compound & space group & method & result \\
\hline
cubic perovskite SrTaO3 & Pm-3m & DFT-r2SCAN & crystal density 8.02 g cm⁻³; E_compound − E_competing phases 74 meV/atom; cohesive energy 6.78 eV atom⁻¹; density of states at the Fermi energy 0.22 per eV per atom \\
AsHfNbO10W & P2, monoclinic & r2SCAN+rVV10 & crystal density 6.22 g cm⁻³; E_compound − E_competing phases 99 meV/atom; cohesive energy 6.29 eV atom⁻¹ \\